Computed values

At the EAM (force field) level, Ag2 Al1 Cu5 [C2/m] shows a Hill shear modulus of 24.94 GPa, a VRH Young's modulus of 69.69 GPa, a Poisson's ratio (Voigt–Reuss–Hill average) of 0.397, a polycrystalline longitudinal elastic wave velocity v_l of 4.221 km s⁻¹, a polycrystalline transverse sound velocity of 1.743 km s⁻¹ and an elastic-constant Debye temperature T_D of 242.7 K.
According to SevenNet-0 (machine-learned potential), Nb1 O12 Rb4 Ta3 [Im-3m] has a Hill shear modulus of 115.6 GPa, a VRH Young's modulus of 286.1 GPa, an elastic constant C11 of 382.0 GPa, an elastic constant C12 of 81.37 GPa, an elastic constant C44 of 96.86 GPa and a Poisson's ratio (Voigt–Reuss–Hill average) of 0.237.
According to rigid-ion Morse (force field), O8 Si1 Sn3 [C222] has a Hill shear modulus of 66.00 GPa, a VRH Young's modulus of 177.0 GPa, a Poisson's ratio (Voigt–Reuss–Hill average) of 0.341, a polycrystalline longitudinal elastic wave velocity v_l of 6.830 km s⁻¹, a polycrystalline transverse sound velocity of 3.357 km s⁻¹ and an elastic-constant Debye temperature T_D of 488.8 K.
According to LDA, full-Heusler TiFe2Ge [Fm-3m] has a Hill shear modulus of 142.7 GPa, a VRH Young's modulus of 360.8 GPa, an elastic constant C11 of 445.1 GPa, an elastic constant C12 of 160.3 GPa, an elastic constant C44 of 142.8 GPa and a Poisson's ratio (Voigt–Reuss–Hill average) of 0.264.
At the PET-MAD-S 1.6 (machine-learned potential) level, Ge11 Si1 Sn2 [R3m] shows a Hill shear modulus of 30.64 GPa, a VRH Young's modulus of 77.93 GPa, an elastic constant C11 of 98.80 GPa, an elastic constant C12 of 34.74 GPa, an elastic constant C13 of 32.85 GPa and an elastic constant C33 of 114.8 GPa.
At the r²SCAN level, cobalt antimonate [P-31m] shows a Hill shear modulus of 64.57 GPa, a VRH Young's modulus of 169.0 GPa, an elastic constant C11 of 314.8 GPa, an elastic constant C12 of 161.9 GPa, an elastic constant C13 of 78.79 GPa and an elastic constant C33 of 166.7 GPa.
According to MACE-MPA-0 (machine-learned potential), Al1 B1 Zr2 [R-3m] has a Hill shear modulus of 44.32 GPa, a VRH Young's modulus of 117.0 GPa, an elastic constant C11 of 182.0 GPa, an elastic constant C12 of 77.16 GPa, an elastic constant C13 of 78.86 GPa and an elastic constant C33 of 144.2 GPa.
At the SevenNet-0+D3(BJ) (machine-learned potential) level, Ga6 S1 Se3 Te2 [P3m1] shows a Hill shear modulus of 13.17 GPa, a VRH Young's modulus of 33.94 GPa, an elastic constant C11 of 61.50 GPa, an elastic constant C12 of 23.56 GPa, an elastic constant C13 of 11.81 GPa and an elastic constant C33 of 35.93 GPa.
At the MACE-MPA-0 (machine-learned potential) level, AgPSe [Pnma] shows a Hill shear modulus of 13.09 GPa, a VRH Young's modulus of 35.63 GPa, a Poisson's ratio (Voigt–Reuss–Hill average) of 0.361, a polycrystalline longitudinal elastic wave velocity v_l of 3.396 km s⁻¹, a polycrystalline transverse sound velocity of 1.585 km s⁻¹ and an elastic-constant Debye temperature T_D of 186.5 K.
At the GGA-PBEsol level, Ga2 O6 Sr3 [R-3c] shows a Hill shear modulus of 26.72 GPa, a VRH Young's modulus of 71.40 GPa, an elastic constant C11 of 142.7 GPa, an elastic constant C12 of 85.56 GPa and an elastic constant C13 of 34.14 GPa.
According to SevenNet-0 (machine-learned potential), C1 F1 Gd1 N2 [Cmcm] has a Hill shear modulus of 38.07 GPa, a VRH Young's modulus of 99.60 GPa, a Poisson's ratio (Voigt–Reuss–Hill average) of 0.308, a polycrystalline longitudinal elastic wave velocity v_l of 4.886 km s⁻¹, a polycrystalline transverse sound velocity of 2.573 km s⁻¹ and an elastic-constant Debye temperature T_D of 369.2 K.
At the r²SCAN level, Ir7Cd [Fm-3m] (on the lattice of Ir7Ga) shows a Hill shear modulus of 199.3 GPa, a VRH Young's modulus of 509.7 GPa, an elastic constant C11 of 569.5 GPa, an elastic constant C12 of 291.0 GPa, an elastic constant C44 of 253.4 GPa and a Poisson's ratio (Voigt–Reuss–Hill average) of 0.279.